Simulation summary

1. a free-standing (111) film of 6 cation layers cut from monoclinic (P21/c) Hf0.5Zr0.5O2, Hf and Zr in alternate planes, bare: r2SCAN on r2SCAN+rVV10 geometries (remark: not checked against measurements) γ_surf (mean of both faces) 1.41 J/m², relative energy with the bulk monoclinic (P21/c) phase set to zero 359.4 meV per cation, magnitude of the vacuum-level step across the film 0.02 eV
2. a free-standing (001) film of 2 cation layers cut from monoclinic (P21/c) HfO2, bare: r2SCAN+rVV10 (remark: not checked against measurements; it may have no barrier to the lower form; only metastable) γ_surf (mean of both faces) 2.24 J/m², relative energy with the bulk monoclinic (P21/c) phase set to zero 1846.7 meV per cation, energy relative to the most stable structure found for this film 406 meV per cation, magnitude of the vacuum-level step across the film 0.03 eV
3. free-standing (110) slab of polar orthorhombic (Pca21) ZrO₂ with 4 cation layers, polar c axis, bare surfaces: PBEsol on r2SCAN+rVV10 geometries (remark: not checked against measurements) γ_surf (mean of both faces) 1.45 J/m², relative energy with the bulk monoclinic (P21/c) phase set to zero 893.2 meV per cation, relative energy of the parent bulk polymorph, referenced to bulk monoclinic P21/c 52.3 meV per cation, magnitude of the vacuum-level step across the film 0.00 eV
4. a free-standing (112) film of 6 cation layers cut from anatase (I41/amd) TiO2, with 1 × (O replaced by 2 Cl) on each face per 29 Å² cell: one-shot HSE06 on r2SCAN+rVV10 orbitals and geometries (remark: not checked against measurements) γ_surf (mean of both faces, relative to the crystal and free HCl and H2O at 0 K) 0.53 J/m², ΔE per O → 2 Cl exchange vs. the bare slab (HCl in, H₂O out, negative if favorable) -0.590 eV, shift in bulk-based ionization potential from the bare-slab value (averaged over both surfaces) 0.64 eV